First-principles data

- reaction Ru(EtCp)(dmpd)* → Ru(EtCp)* + dmpd* on Ru(0001) precovered with 7.5 O per nm², 1.59 nm² cell, dmpd: 2,4-dimethylpentadienyl: optB88-vdW//rev-vdW-DF2 (remark: the same calculation in rev-vdW-DF2 missed its lab check on clean surfaces' barriers; the path may rise further; only an estimate, as no saddle converged) forward activation barrier from the adsorbed reactant 2.26 eV, E_TS − E(gas-phase reactant) 0.56 eV
- InGaZnO4 in the amorphous state, Zn atom (bonded to 4 O; 2.75 Å from the defect) at interstitial H (charge -1; as a hydroxyl; nearest metals Ga at 2.4 Å, In at 2.6 Å, Ga at 2.7 Å, Zn at 2.8 Å and In at 3.3 Å): r²SCAN (remark: such values missed their lab check; a learned potential made the glass; it may ionize in a larger cell; metals trap two of the electrons, and in HSE06 such forms are almost never as stable as charge +1) ⁶⁷Zn quadrupolar coupling constant C_Q 22.6 MHz, quadrupolar asymmetry parameter η_Q 0.80
- diffusion of the Co vacancy along the coincidence interface of B20 CoSi(001) with N-terminated TiN(111), 6:15 supercell match, relative rotation 0°, with the strain (1.5% and -2.4%) applied to TiN: PBEsol (remark: the same calculation in r2SCAN missed its lab check; an idealized interface; not relaxed in its magnetic state; the interface was relaxed in a higher electronic state) migration barrier E_m, [100] direction 2.03 eV, migration barrier E_m, [010] direction 2.17 eV
- amorphous Ga-Zn-O with Ga:Zn = 1:1, O atom (bonded to 1 Ga and 3 Zn; to 1 Ga and 2 Zn without the defect; 3.22 Å from the defect) at an O vacancy holding two H (charge +2; as one H on metal and a hydroxyl; the missing O was bonded to 2 Ga and 2 Zn; nearest metals Ga at 1.8 Å, Zn at 2.6 Å, Zn at 2.9 Å, Ga at 3.0 Å and Zn at 3.1 Å): r²SCAN (remark: not checked against measurements; a learned potential made the glass; without the cell's charged background, about 0.2 eV higher per unit of positive charge; with the core hole its sign may differ) O 1s binding energy shift without final-state effects, relative to the O average in the defect-free film -0.12 eV, initial-state ΔBE(O 1s) vs. the same atom without the defect 0.29 eV
- reaction Mo(N(CH3)2)2N* → Mo(N(CH3)2)N* + N(CH3)2* on Mo/N-terminated β-Mo2N(001): r²SCAN+rVV10//rev-vdW-DF2 (remark: this method puts whole depositions too far uphill) reaction energy E_rxn, non-interacting separate adsorbates 0.68 eV
- Al- and Ta-codoped o-Hf0.5Zr0.5O2 (Pca2₁), Al at 12.5% and Ta at 12.5% of the cation sublattice, at zero stress, one Hf12Zr12Al4Ta4O64 SQS realization, spatially uniform switching, roles of polar and spacer layers exchanged: r²SCAN+rVV10 (remark: this method missed its lab check; real films switch at far lower fields) homogeneous-switching coercive field from the path's steepest slope, forward 5.6 MV/cm, intrinsic switching field from the maximum slope of the energy path, backward 5.0 MV/cm
- cleavage of the CH2Cl–Br bond in gas-phase CH2ClBr: CCSD(T)//ωB97X-D3(BJ) (remark: not checked against measurements) bond dissociation energy (BDE) at 0 K 2.69 eV
- titanium trialuminide (space group I4/mmm), V_Ti–O complex, O neighboring 3 Al and 1 Ti, vacancy creation included, reference states: O2(g) for added O, elemental titanium for removed Ti: r²SCAN+rVV10 on rescaled r²SCAN geometries (remark: not checked against measurements) dissolution energy neglecting zero-point vibrations -0.64 eV, solution energy including r2SCAN zero-point energy -0.61 eV
- α-quartz silica (space group P3221), nearest-neighbor V_O–V_Si pair, charge -1, spin 1/2, about C1 symmetry, nucleus: Si with 4 O at 1.59 to 1.65 Å, 1.59 Å from the atom with the most spin: r²SCAN on HSE06 geometries Voronoi spin population of the atom 0.006 electrons
- freestanding (112)-oriented tetragonal HfO2 (P42/nmc) thin film with a thickness of 8 cation layers, Miller indices referred to a 3.6 × 3.6 × 5.2 Å cell, under +1.5% biaxial strain, clean surfaces: LDA on r²SCAN+rVV10 geometries (remark: not checked against measurements) relative energy of the identically strained bulk counterpart (unstrained monoclinic P21/c bulk taken as zero) 142.3 meV per cation
- wz-CoO(0001) with 5.7 bridging OH nm⁻², as a model of the native oxide on cobalt, MoF6 adsorbed, 1.40 nm² periodic slab, gas held at 10 Pa: transition-state theory on rev-vdW-DF2//r²SCAN+rVV10 (remark: not checked against measurements; includes a rearrangement of the surface; this method nearly closes the oxide's gap) common logarithm of the fraction of sites occupied by the intact molecule at equilibrium at 250 °C, disregarding reactions 0.0
- wurtzite GaN (space group P63mc), Ir on Ga's site, in the growth that favours it most, with chemical potentials relative to the elements of -0.98 eV for Ir and -0.27 eV for Ga: r²SCAN with HSE06 band edges (remark: not checked against measurements) charge-state +2 formation energy (E_F at the VB maximum) 3.02 eV, charge-state +1 formation energy (E_F at the VB maximum) 4.46 eV, charge-state 0 formation energy (E_F at the VB maximum) 6.49 eV, charge-state -1 formation energy (E_F at the VB maximum) 9.13 eV, charge-state -2 formation energy (E_F at the VB maximum) 12.79 eV, formation energy with the Fermi level at midgap 6.07 eV